Computed values

compound, case, theory, remark, result
"In silicate In-O scission by OH⁻ (In(OH)2(H2O)-OSi(OH)3 cluster, aqueous phase)", "3 further explicit waters, etchant at 1 mol/L, hydrolysis", PBE0-D3(BJ)/SMD//B3LYP-D4, "this method missed its lab check; the metal has fewer neighbors than in many solids, so may react far more easily than its film; the metal may hold too few waters; ωB97M-V's barriers on metals are below measured ones; forms with a further bridge, which can be much lower, were left out", "Gibbs energy barrier at 25 °C (largest rise from the reactants or any minimum reached first) 19.1 kJ/mol; log10 of the Eyring rate per bond in s⁻¹ (25 °C, 1 mol/L of etchant) 9.5"
the aqueous cleavage of the Si-O bond of Si(OH)2-O in the ring Si(OH)2O(SiH2O) (a cluster model of strained SiO2) by water (helped by H3PO4), "3 further explicit waters, etchant at 1 mol/L, associative path", ωB97M-V/SMD//B3LYP-D4, this method missed its lab check, "Gibbs energy barrier at 25 °C (largest rise from the reactants or any minimum reached first) 32.6 kJ/mol; log10 of the Eyring rate per bond in s⁻¹ (25 °C, 1 mol/L of etchant) 7.1; log10 of the second-order Eyring rate constant per bond in L mol⁻¹ s⁻¹ (25 °C, dilute limit) 7.1"
aqueous cleavage of the Si-O bond of Si(OH)3-OPO(OH)2 (a cluster model of phosphosilicate glass) by water (helped by H3PO4), "3 further explicit waters, etchant at 1 mol/L, an alternative to the lowest path found, associative path", ωB97M-V/SMD//B3LYP-D4, this method missed its lab check, Gibbs energy barrier at 25 °C (largest rise from the reactants or any minimum reached first) 61.7 kJ/mol
aqueous-phase scission of the silicon–oxygen bond in Si(OH)F2-OSiH3 (a molecular model for SiO2) by the OH⁻ ion, "3 further explicit waters, etchant at 1 mol/L, associative path", LC-ωPBE-D3(BJ)/SMD//B3LYP-D4, this method missed its lab check, "Gibbs energy barrier at 25 °C (largest rise from the reactants or any minimum reached first) 63.4 kJ/mol; log10 of the Eyring rate per bond in s⁻¹ (25 °C, 1 mol/L of etchant) 1.7"
aqueous Si–C hydrolysis by H2O in SiC or SiCO modeled as a Si(OH)3-CH(SiH3)2 cluster, "3 further explicit waters, in pure water, associative path", ωB97M-V/C-PCM//B3LYP-D4, this method missed its lab check, "Gibbs energy barrier at 25 °C (largest rise from the reactants or any minimum reached first) 166.2 kJ/mol; log10 of the Eyring rate per bond in s⁻¹ (25 °C, in pure water) -16.3"
"aqueous oxidation of the Si-H bond of Si(OH)-H on an edge of a ten-atom cage cut from silicon and capped with H, as on a (100) face (a cluster model of silicon) by peracetic acid", "3 further explicit waters, etchant at 1 mol/L, multistep oxidation", PBE0-D3(BJ)/SMD//B3LYP-D4, this method missed its lab check, "Gibbs energy barrier at 25 °C (largest rise from the reactants or any minimum reached first) 82.7 kJ/mol; log10 of the Eyring rate per bond in s⁻¹ (25 °C, 1 mol/L of etchant) -1.7"
the aqueous cleavage of the Al-O bond of Al(OH)2(H2O)-OSi(OH)3 (a cluster model of a silicate of Al) by H2O2 (keeping its O-O bond), "3 further explicit waters, etchant at 1 mol/L, a path on which the metal first binds the new group", ωB97M-V/C-PCM//B3LYP-D4, "this method missed its lab check; the metal has fewer neighbors than in many solids, so may react far more easily than its film; the metal may hold too few waters; ωB97M-V's barriers on metals are below measured ones; forms with a further bridge, which can be much lower, were left out", "Gibbs energy barrier at 25 °C (largest rise from the reactants or any minimum reached first) 58.6 kJ/mol; log10 of the Eyring rate per bond in s⁻¹ (25 °C, 1 mol/L of etchant) 2.5"
reaction in which H2O2 oxidizes the Si-Si bond of the silicon model cluster SiH2(OH)-SiH2OH in water, "3 further explicit waters, etchant at 1 mol/L, multistep oxidation", r2SCAN-D4/SMD//B3LYP-D4, this method missed its lab check, "Gibbs energy barrier at 25 °C (largest rise from the reactants or any minimum reached first) 67.5 kJ/mol; log10 of the Eyring rate per bond in s⁻¹ (25 °C, 1 mol/L of etchant) 1.0"